Simulation summary

When a free-standing (100)-oriented anatase TiO2 film (I41/amd, 8 cation layers thick) (2×1 cell, with 4 × (O replaced by NH) on each face per 72 Å² cell) is calculated with r2SCAN+rVV10 (remark: not checked against measurements; these methods wrongly put other TiO2 phases below rutile), the energy relative to the bulk rutile (P42/mnm) phase and free NH3 and H2O at 0 K is 498.9 meV per cation and the E_rel of the parent bulk (ref. bulk rutile, P42/mnm) is -4.3 meV per cation.